When Co_B in zinc-blende BN (charge -1, spin 3/2, about Td symmetry, nucleus: N with 3 B at 1.50 Å and 1 Co at 1.82 Å, 1.82 Å from the atom with the most spin, mean of 4 alike) is calculated with PBEsol on HSE06 geometries, the ¹⁴N isotropic hyperfine coupling constant is 1.05 MHz, the ¹⁴N anisotropic hyperfine constant b (A∥ = a + 2b) is 2.13 MHz, the ¹⁴N quadrupole coupling constant e²qQ/h is -1.59 MHz and the integrated spin magnetization in the atom's Voronoi volume is 0.127 electrons.

We ran DD-PBE0 on HSE06 geometries on the Al_Hf–N_O center in HfO4Zr (space group Pc, no. 7) (polar orthorhombic phase, Hf and Zr in alternate (001) planes, charge +1, spin 1/2, on the O site with 2 Hf and 1 Zr at a mean 2.11 Å, about C1 symmetry, nucleus: N with 1 O at 1.40 Å, 1 Al at 1.93 Å and 1 Zr at 2.36 Å, part of the defect and with the most spin) and found that its ¹⁴N isotropic hyperfine coupling constant is 30.6 MHz, its ¹⁴N anisotropic hyperfine constant b (A∥ = a + 2b) is 41.7 MHz, its ¹⁴N quadrupole coupling constant e²qQ/h is -6.65 MHz and its integrated spin magnetization in the atom's Voronoi volume is 0.804 electrons.

We ran r2SCAN on HSE06 geometries on the O_N–Zr_Al center in wurtzite AlN (charge +1, spin 1/2, about Cs symmetry, nucleus: N with 4 Al at 1.90 to 2.00 Å and 1 Zr at 2.69 Å, 2.69 Å from the atom with the most spin) (remark: in a test radical the isotropic part was over 25% off the all-electron value) and found that its ¹⁴N isotropic hyperfine coupling constant is 3.89 MHz and its ¹⁴N anisotropic hyperfine constant b (A∥ = a + 2b) is 0.86 MHz.

We ran HSE06 on Ir_Si in β-N4Si3 (charge -1, spin 1, about Cs symmetry, nucleus: N with 2 Si at 1.66 to 1.67 Å and 1 Ir at 1.94 Å, 1.94 Å from the atom with the most spin) (remark: the ground state is unsure) and found that its ¹⁴N isotropic hyperfine coupling constant is 8.17 MHz, its ¹⁴N anisotropic hyperfine constant b (A∥ = a + 2b) is -2.54 MHz, its ¹⁴N quadrupole coupling constant e²qQ/h is -1.57 MHz, its EFG asymmetry parameter η is 0.78, its integrated spin magnetization in the atom's Voronoi volume is 0.211 electrons and its integrated s spin density inside the atomic PAW sphere is 0.007 electrons.

When K_Ga in wurtzite GaN (charge 0, spin 1, about Cs symmetry, nucleus: N with 4 Ga at 1.92 to 1.96 Å, 2.84 Å from the atom with the most spin, mean of 2 alike) is calculated with HSE06, the ¹⁴N isotropic hyperfine coupling constant is 2.18 MHz, the ¹⁴N anisotropic hyperfine constant b (A∥ = a + 2b) is 1.22 MHz, the ¹⁴N quadrupole coupling constant e²qQ/h is -0.20 MHz, the EFG asymmetry parameter η is 0.81, the integrated spin magnetization in the atom's Voronoi volume is 0.041 electrons and the integrated s spin density inside the atomic PAW sphere is 0.002 electrons.

When La on Zr's site next to N on O's site in monoclinic ZrO2 (space group P21/c) (charge -1, spin 1/2, on the O site with 4 Zr at a mean 2.21 Å, about C1 symmetry, nucleus: N with 3 Zr at 2.19 to 2.28 Å and 1 La at 2.44 Å, part of the defect and with the most spin) is calculated with HSE06 (remark: this charge is never the stable one), the ¹⁴N isotropic hyperfine coupling constant is 18.6 MHz, the ¹⁴N anisotropic hyperfine constant b (A∥ = a + 2b) is 36.6 MHz, the ¹⁴N quadrupole coupling constant e²qQ/h is 5.75 MHz, the EFG asymmetry parameter η is 0.06, the integrated spin magnetization in the atom's Voronoi volume is 0.820 electrons and the integrated s spin density inside the atomic PAW sphere is 0.017 electrons.

We ran r2SCAN on HSE06 geometries on the N_O–N_O center in cassiterite (O2Sn) (charge -1, spin 1/2, about Cs symmetry, nucleus: N with 3 Sn at 2.10 to 2.11 Å, part of the defect and with the most spin) (remark: in a test radical the isotropic part was over 25% off the all-electron value) and found that its ¹⁴N isotropic hyperfine coupling constant is 56.4 MHz and its ¹⁴N anisotropic hyperfine constant b (A∥ = a + 2b) is 39.5 MHz.

We ran HSE06 on the Al_C–N_C center in cubic diamond (C) (charge +1, spin 1/2, about Cs symmetry, nucleus: N with 3 C at 1.50 to 1.51 Å and 1 Al at 1.76 Å, part of the defect, 2.9 Å from the atom with the most spin) (remark: probably depends on the cell's size) and found that its ¹⁴N isotropic hyperfine coupling constant is -1.10 MHz, its ¹⁴N anisotropic hyperfine constant b (A∥ = a + 2b) is 0.29 MHz, its ¹⁴N quadrupole coupling constant e²qQ/h is -5.36 MHz, its EFG asymmetry parameter η is 0.01, its integrated spin magnetization in the atom's Voronoi volume is 0.003 electrons and its atomic p spin population ρp (PAW sphere) is 0.002 electrons.

When the La_Zr–N_O center in zircon (O4SiZr) (charge +1, spin 1/2, about C1 symmetry, nucleus: N with 1 O at 1.37 Å, 1 Si at 1.81 Å, 1 Zr at 2.26 Å and 1 La at 2.64 Å, part of the defect and with the most spin) is calculated with r2SCAN on HSE06 geometries (remark: a lower, rearranged state exists; in a test radical the isotropic part was over 25% off the all-electron value), the ¹⁴N isotropic hyperfine coupling constant is 57.6 MHz and the ¹⁴N anisotropic hyperfine constant b (A∥ = a + 2b) is 36.3 MHz.

When Cr_Si in N2OSi2 (space group Cmc2_1, no. 36) (charge 0, spin 1, about C1 symmetry, nucleus: N with 2 Si at 1.71 to 1.72 Å and 1 Cr at 1.82 Å, 1.82 Å from the atom with the most spin) is calculated with r2SCAN on HSE06 geometries (remark: in a test radical the isotropic part was over 25% off the all-electron value), the ¹⁴N isotropic hyperfine coupling constant is -4.30 MHz and the ¹⁴N anisotropic hyperfine constant b (A∥ = a + 2b) is -0.51 MHz.